First-principles data

SnGe2SiO8 (space group C2/m), under uniaxial strain of -1% in the [001] direction by GGA-PBEsol -> unit-cell parameter a 8.840 Å, lattice parameter b 5.879 Å, cell length c 4.439 Å, mass per unit volume 6.048 g/cm^3, avg. NN distance r_NN 1.844 Å, shortest bond length from O to its first coordination sphere 1.776 Å
copper gallium sulfide (CuGaS2) (space group P3m1) by GGA-PBEsol -> unit-cell parameter a 3.726 Å, cell length c 6.132 Å, mass per unit volume 4.445 g/cm^3, longest S bond length in the first coordination shell 2.384 Å [measured: CuGaS2 (gallite, I-42d): density = 4.35 g/cm³ (calculated from X-ray cell)]
LaRu2Ge2 (space group I4/mmm), fixed LaMn2Ge2 cell by GGA-PBE -> electronic density of states near the Fermi level (within about 0.2 eV) 0.708 states/eV per atom
MoHfP2 (space group P-3m1) by SCAN -> ΔH_f -0.9 eV per atom
B2 ScAl (space group Pm-3m), fixed ScPt cell by LDA -> calculated VBM–CBM gap 0.0 eV
Al2AsSb (space group Cm), Cm order with 44% unlike pairs by GGA-PBEsol -> unit-cell parameter a 21.78 Å, lattice parameter b 4.193 Å, cell length c 7.253 Å, mass per unit volume 3.998 g/cm^3, avg. NN distance r_NN 2.527 Å, conventional unit cell angle β 109.4 °
GaAl2P3 (space group Imm2) by GFN1-xTB (tight binding) -> bulk elastic modulus 68 GPa
HfMoTi2O8 (space group Cmmm) by LAK (remark: doubtful: it includes the strain energy of another functional's geometry) -> ΔH_f -3.2 eV per atom
Pb2TiHfO6 (space group P4/mmm), at 2 GPa by r²SCAN -> unit-cell parameter a 4.034 Å, cell length c 7.990 Å, mass per unit volume 9.408 g/cm^3, avg. NN distance r_NN 2.138 Å, shortest bond length from O to its first coordination sphere 1.915 Å, longest O bond length in the first coordination shell 2.080 Å
3R-tungsten disulfide, under uniaxial strain of +1.6% in the [11-20] direction by HSE06@PBE -> calculated direct gap E_g,dir 2.338 eV [measured: unstrained WS2 (3R, R3m): smallest direct gap = 2.06 eV (77 K, A exciton transition energy, exciton binding not added)]
AgCu2Al (space group P3m1) by PW91 (remark: doubtful: it includes the strain energy of another functional's geometry) -> ΔH_f -0.1 eV per atom
La2VO5 (space group I4/m) by r²SCAN -> highest spin moment of any atom 0.000 Bohr magnetons
BaSb2 (space group P21/m), +3% (001) biaxial strain by LDA -> electronic density of states near the Fermi level (within about 0.2 eV) 0.163 states/eV per atom, ΔE vs. the undeformed cell 10.74 meV per atom, average in-plane stress (σ_xx + σ_yy)/2 (tensile > 0) 1.737 GPa
InGa2AlO6 (space group R3) by SevenNet-0 (machine-learned potential) -> ΔH_f -2.0 eV per atom
IrNi3GeSi3 (space group Pm), +1.5% (001) biaxial strain by revPBE -> electronic density of states near the Fermi level (within about 0.2 eV) 0.292 states/eV per atom
BaSrO4 (space group I422) by GGA-PBEsol (remark: without LO-TO splitting) -> top zone-centre optical mode 863 cm-1
GeBiSbTe4, 2D form, under an in-plane biaxial strain of +4.8% by SevenNet-l3i5 (machine-learned potential) -> ΔE vs. the undeformed cell 24.06 meV per atom, mean in-plane 2D stress (positive = tensile) 3.163 N/m
K2BiSbO6 (space group R3), -3% (10-10) biaxial strain by GGA-PBE -> ΔE vs. the undeformed cell 10.29 meV per atom, average in-plane stress (σ_xx + σ_yy)/2 (tensile > 0) -3.130 GPa
Mg4SnSiO8 (space group F-43m), +3% (001) biaxial strain by GGA-PBE (remark: doubtful) -> hole effective mass (harmonic mean over directions) 3.213 mₑ
Pt4SiGe3 (space group Pm) by PET-OMat-S (machine-learned potential) -> atomic volume 16 Å^3/atom
CdHgS2 (space group R3m), +2.4% equibiaxial strain in (0001), other strain components zero by PBEsol+D3(BJ) -> calculated VBM–CBM gap 0.0 eV
ScAlO3 (space group R3c) by HSE -> calculated direct gap E_g,dir 6.819 eV
MnP-type NiSi (space group Pnma), -0.5% biaxial strain in the (001) plane by r²SCAN -> electronic density of states near the Fermi level (within about 0.2 eV) 0.241 states/eV per atom, ΔE vs. the undeformed cell 0.724 meV per atom, average in-plane stress (σ_xx + σ_yy)/2 (tensile > 0) -1.766 GPa
TiSi2O6 (space group C222), at 4 GPa by SevenNet-0+D3(BJ) (machine-learned potential) -> atomic volume 15 Å^3/atom